We ran r²SCAN+rVV10 on the calcium arsenide Ca2As [I4/mmm] (remark: without LO-TO splitting) and found that its top zone-centre optical mode is 248 1/cm.
When MgMo2O5 [Cmcm] is calculated with r²SCAN+U (remark: without LO-TO splitting), the top zone-centre optical mode is 750 1/cm.
When SnGeMoO6 [P42nm] is calculated with r2SCAN (remark: without LO-TO splitting), the top zone-centre optical mode is 780 1/cm.
We ran r²SCAN+rVV10 on CuC8H16S4Br [I4] (remark: has imaginary modes; without LO-TO splitting) and found that its top zone-centre optical mode is 3100 1/cm.
When InPO4 [I41/amd] is calculated with r2SCAN (remark: without LO-TO splitting), the top zone-centre optical mode is 1055 1/cm.
When ferroelectric NaNO2 is calculated with r2SCAN (remark: without LO-TO splitting), the top zone-centre optical mode is 1367 1/cm. Measurements on NaNO2 (Imm2) find a highest zone-centre phonon of 1320 cm⁻¹ (ferroelectric, 298 K, A1 internal mode nu1, only TO modes listed).
When the copper tin arsenide CuSn2As3 [Cc] is calculated with r²SCAN+rVV10 (remark: without LO-TO splitting), the top zone-centre optical mode is 241 1/cm.
When ordered Mn2Ga0.5Al0.5 [P-1] is calculated with r2SCAN (remark: without LO-TO splitting), the top zone-centre optical mode is 315 1/cm.
We ran r2SCAN on the silver fluoride Ag3F5 [C2/m] (remark: has imaginary modes; without LO-TO splitting) and found that its top zone-centre optical mode is 459 1/cm.
When CuNi2P2O8 [P21/c] is calculated with r²SCAN+U (remark: without LO-TO splitting), the top zone-centre optical mode is 1162 1/cm.
We ran r²SCAN+rVV10 on the calcium silver tin sulfide CaAg2SnS4 [I-42m] (remark: without LO-TO splitting) and found that its top zone-centre optical mode is 352 1/cm.
We ran r²SCAN+rVV10 on TiP2O6F2 [P-3] (remark: without LO-TO splitting) and found that its top zone-centre optical mode is 1142 1/cm.
When the barium silver neptunium sulfide Ba2Ag2NpS5 [C2/m] is calculated with r²SCAN+rVV10 (remark: without LO-TO splitting), the top zone-centre optical mode is 310 1/cm.
We ran r²SCAN+U on the strontium manganese molybdenum oxide Sr3Mn2MoO9 [P-3m1] (remark: has imaginary modes; without LO-TO splitting) and found that its top zone-centre optical mode is 826 1/cm.
We ran r²SCAN+rVV10 on Sr6AsP2N [P21/c] (remark: has imaginary modes; without LO-TO splitting) and found that its top zone-centre optical mode is 355 1/cm.
When the rhodium arsenide RhAs2 [P21/c] is calculated with r2SCAN (remark: without LO-TO splitting), the top zone-centre optical mode is 295 1/cm.
When ordered Cd0.5Zn0.5Te0.5Se0.5 [I212121] is calculated with r²SCAN+rVV10 (remark: without LO-TO splitting), the top zone-centre optical mode is 200 1/cm.
When Y2C3O9 [I213] is calculated with r2SCAN (remark: without LO-TO splitting), the top zone-centre optical mode is 1582 1/cm.
When thiospinel CuTi2S4 [Fd-3m] is calculated with r2SCAN (remark: without LO-TO splitting), the top zone-centre optical mode is 404 1/cm.
We ran r2SCAN on the yttrium gallium zirconium oxide Y3Ga5ZrO14 [P321] (remark: has imaginary modes; without LO-TO splitting) and found that its top zone-centre optical mode is 753 1/cm.
When Sr3ScB3O9 [R-3] is calculated with r2SCAN (remark: without LO-TO splitting), the top zone-centre optical mode is 1317 1/cm.
We ran r2SCAN on the yttrium bismuth magnesium oxide YBiMg2O6 [R3] (remark: without LO-TO splitting) and found that its top zone-centre optical mode is 622 1/cm.
We ran r2SCAN on YBiO3 [Pnma] (remark: without LO-TO splitting) and found that its top zone-centre optical mode is 552 1/cm.
We ran r²SCAN+rVV10 on CaSc2Te4 [P2/m] (remark: without LO-TO splitting) and found that its top zone-centre optical mode is 257 1/cm.